First-principles data

crystal & symmetry & case & functional & remark & result \\
\hline
Sc$_3$O & R$\bar{3}$m & - & r2SCAN meta-GGA & - & formation energy per atom -1.53 eV/atom \\
CuY$_2$LuO$_6$ & P2/c & neutral missing O atom, O-rich & r2SCAN meta-GGA & - & E$_{form}$ 2.10 eV \\
Zn2GeSiAs4 & I-4 & - & the study of doping limits (r2SCAN, against HSE06's band edges) & - & upper limit of the Fermi level under n-type doping, measured down from the CBM 0.30 eV; p-type pinning level E$_{pin}$ − E$_{VBM}$ -0.31 eV; lower of the n-type and p-type doping limits -0.31 eV \\
Ir$_3$Os$_{12}$La$_4$As$_{49}$ & R$\bar{3}$ & - & r2SCAN meta-GGA & - & ρ 9.24 g cm⁻³; cohesive energy of the solid 4.51 eV/atom \\
Sr2NbO4 & I4/mmm & (001) surface & r2SCAN+rVV10 & - & surface energy σ 0.99 J m-2 \\
Ca$_9$Ge$_2$S$_8$ & Cm & - & r2SCAN meta-GGA & - & formation energy per atom -2.08 eV/atom \\
Pt$_{12}$Y$_3$K$_2$Rb & P$\bar{3}$m1 & - & r2SCAN meta-GGA & - & ρ 13.15 g cm⁻³; decomposition energy (negative if stable) 25 meV per atom; cohesive energy of the solid 5.36 eV/atom; DOS at E$_F$ 0.60 per eV per atom \\
OsEr$_5$Ge$_3$ & P6$_3$/mcm & - & r2SCAN meta-GGA & 4f moments left out & net magnetization 0.00 μB per atom \\